DFT results

Within r²SCAN, Ni2PtZn (space group I4/mmm) is found to have a worst-axis ρ0λ of 9.97 ×10⁻¹⁶ Ω m² and a current spin polarization of 64 %. Within r²SCAN, Ca₂Pd₅Zn₂In (space group P4/mbm) is found to have a worst-axis ρ0λ of 25.9 ×10⁻¹⁶ Ω m². Within r²SCAN, Ba₄SrGa₅Sn (space group P6̄m2) is found to have a worst-axis ρ0λ of 58.1 ×10⁻¹⁶ Ω m². Y₂AgAu₃Al₄ (space group P4̄m2) was studied in r²SCAN, where its worst-axis ρ0λ equals 19.3 ×10⁻¹⁶ Ω m². VCrRhPt (space group I4̄m2) was studied in r²SCAN, where its worst-axis ρ0λ equals 13.3 ×10⁻¹⁶ Ω m². Within r²SCAN, TaW3 (space group R-3m) is found to have a worst-axis ρ0λ of 12.3 ×10⁻¹⁶ Ω m². YHfNi₂ (space group P4/mmm) was studied in r²SCAN, where its worst-axis ρ0λ equals 13.5 ×10⁻¹⁶ Ω m². Within r²SCAN, BaNi3Cu2 (space group P6/mmm) is found to have a worst-axis ρ0λ of 22.3 ×10⁻¹⁶ Ω m² and a current spin polarization of 19 %. Within r2SCAN+rVV10, Y8BTe4S3 (space group R-3m) is found to have a worst-axis ρ0λ of 84.0 ×10⁻¹⁶ Ω m². Within r²SCAN, Mg₈Zn₂Ga (space group C2/m) is found to have a worst-axis ρ0λ of 14.7 ×10⁻¹⁶ Ω m². HfTi5Zn6 (space group Immm) was studied in r²SCAN, where its worst-axis ρ0λ equals 67.2 ×10⁻¹⁶ Ω m². Within r²SCAN, BaMg₂Ge₂ (space group I4/mmm) is found to have a worst-axis ρ0λ of 65.1 ×10⁻¹⁶ Ω m².